DFT results

ωB97M-V//ωB97X-D3(BJ) run on process GeF3Cl(g) + e⁻ → GeF2Cl(g) + F⁺(g) + 2e⁻ (remark: not checked against measurements) finished: Eth (thermochemical, 0 K) = 22.60 eV
ωB97M(2)//PBE0-D3(BJ) run on gas-phase reaction ZnCl(NMe2) → ZnHCl + MeN=CH2 (remark: not checked against measurements) finished: ΔH_rxn at 298 K = 91.0 kJ mol⁻¹
TASK on r²SCAN geometries run on 3C-SiC:Ga (F-43m, [Ga] = 3.0×10²¹ cm⁻³, 6.25% of Si sites), periodic neutral impurities, r2SCAN lattice of the undoped host, spin-orbit coupling neglected (remark: the same calculation in HSE06 missed its lab check) finished: hole optical effective mass = 0.723 m₀, bare plasma energy = 2.40 eV
r²SCAN+rVV10 run on 8-cation-layer CeO2(110) slab (fluorite, Fm-3m) in vacuum, H2O uptake: 1 per 42 Å² per face (remark: not checked against measurements; sensitive to the arrangement of H; the k-mesh can miss a band edge) finished: EA (bulk band edge, higher-vacuum-level surface) = 4.21 eV, electron affinity χ of the lower-E_vac face, referenced to the bulk conduction band minimum = 4.17 eV
ωB97X-D3(BJ) run on gas-phase reaction MoCl5 + cyclo[OSiH2OSiH2OSiH2] → Mo(OSiH2OSiH2OSiH2Cl)Cl4, second reactant: a molecular model of a siloxane ring of three Si; surface modeled: silica finished: r(Mo–Cl) of the reacting bond in the first reactant = 2.28 Å, Mayer bond order (MBO) of the reactive Mo–Cl bond in the first reactant = 1.13, Hirshfeld partial charge on the Mo atom of the first reactant = 0.65 e, Si–O bond length (reacting bond, second reactant) = 1.64 Å, Mayer bond order of the second reactant's reacting silicon–oxygen bond = 1.11, net atomic charge of the reacting Si in reactant 2 by Hirshfeld partitioning = 0.51 e
ωB97X-D3(BJ) run on gaseous OsBr4, name: osmium tetrabromide (remark: a ground state's spin is unsure) finished: zero-point vibrational energy = 0.091 eV, lowest harmonic vibrational frequency = 52 cm⁻¹, highest harmonic frequency = 306 cm⁻¹
r²SCAN on HSE06 geometries run on monoclinic hafnium oxide (P21/c), V_O-In_Hf pair, charge +2, spin 1/2, on the O site with 3 Hf at a mean 2.08 Å, about C1 symmetry, nucleus: O with 2 Hf at 2.03 to 2.16 Å and 1 In at 2.12 Å, 2.67 Å from the atom with the most spin (remark: in a test radical the isotropic part was over 25% off the all-electron value) finished: isotropic ¹⁷O hyperfine constant A_iso = -14.9 MHz, ¹⁷O dipolar hyperfine coupling T (A∥ = a_iso + 2T) = -14.4 MHz
ωB97X-D3(BJ) run on gaseous ZnMe2(py)⁺, doublet, cation of: dimethyl(pyridine)zinc finished: zero-point vibrational energy = 4.392 eV